wolframite NiWO₄ by r2SCAN+U => electric field gradient Vzz at Ni -0.47 ×10²¹ V/m², asymmetry parameter of the electric field gradient at Ni 0.22, modulus of the nickel nuclear quadrupole coupling e²Qq/h 1.84 MHz, highest pure quadrupole resonance frequency of nickel 0.928 MHz, electric field gradient Vzz at W 18.8 ×10²¹ V/m², asymmetry parameter of the electric field gradient at W 0.49
PaCu₄Si₃ (P4/mmm, tetragonal) by r2SCAN meta-GGA => R at λ = 450 nm 47 %, R at λ = 550 nm 57 %, R at λ = 633 nm 58 %, R at λ = 650 nm 58 %
Sr₂IrSnN (P4/mmm, tetragonal) by r2SCAN meta-GGA => electric field gradient Vzz at Sr -4.25 ×10²¹ V/m², asymmetry parameter of the electric field gradient at Sr 0.00, modulus of the strontium nuclear quadrupole coupling e²Qq/h 31.3 MHz, highest pure quadrupole resonance frequency of strontium 5.22 MHz, electric field gradient Vzz at Sn 12.9 ×10²¹ V/m², asymmetry parameter of the electric field gradient at Sn 0.00
HoAsO (Imm2) by r2SCAN meta-GGA => formation energy from the elements -2.59 eV per atom
C₁₂H₁₆Br₂CuN₈ (C2/c, monoclinic) by HSE06 hybrid DFT => computed bandgap 4.00 eV
Cs₂Rb₃IO₆ (C2/m, monoclinic) by r2SCAN meta-GGA => mean Bader basin volume V_Bader of Cs 33.4 Å^3, mean Bader basin volume V_Bader of Rb 25.5 Å^3, mean Bader basin volume V_Bader of I 8.9 Å^3, mean Bader basin volume V_Bader of O 15.9 Å^3
YMgIr₂Ga₂ (P-3m1, trigonal), Mössbauer signal from 193Ir nuclei by r2SCAN meta-GGA => isomer shift at Ir nuclei with respect to a metallic Ir absorber 0.39 mm/s
ordered KI₀.₂₅Br₀.₇₅ (Pm-3m, cubic) by HSE06 hybrid DFT => computed bandgap 5.40 eV
WCrAl2 (P4mm) by r2SCAN meta-GGA => plasma frequency ωp 4.06 eV, rms band velocity at the Fermi level 4.76 ×10⁵ m/s, interconnect figure of merit ρλ 14.6 ×10⁻¹⁶ Ω m², ħω_p,min 2.51 eV, max. plasma freq. 4.65 eV, resistivity × MFP along the best axis 11.3 ×10⁻¹⁶ Ω m²
LiBa₃Ru₂O₉ (Cmcm, orthorhombic) by r2SCAN meta-GGA => first-neighbor distance r(Ru–O) 1.84 Å, first-neighbor distance r(Li–O) 2.08 Å, first-neighbor distance r(Ba–O) 2.82 Å
CaGaSn (P63/mmc) by r2SCAN meta-GGA => DOS at EF 0.099 per eV per atom
MnNiSb₄ (P2/m, monoclinic) by r2SCAN meta-GGA => shear modulus 35.4 GPa, Young's modulus of elasticity 90.1 GPa, Poisson's ratio 0.27, crystallographic density Dx 7.34 g/cm^3, bulk modulus 63.8 GPa, universal anisotropy index A^U 2.3
CsAsO₃ (P2₁/c, monoclinic) by r2SCAN meta-GGA => average electron effective mass 0.59 mₑ
SrCuSbS₃ (P2₁/m, monoclinic) by r2SCAN meta-GGA => average electron effective mass 0.43 mₑ
SrMnGe₂ (P2₁/m, monoclinic) by r2SCAN meta-GGA => formation energy from the elements -0.46 eV per atom
K2U(BO3)2 (R-3m) by r2SCAN+U => mean Bader basin volume V_Bader of K 18.8 Å^3, mean Bader basin volume V_Bader of U 17.2 Å^3, mean Bader basin volume V_Bader of B 1.7 Å^3, mean Bader basin volume V_Bader of O 16.4 Å^3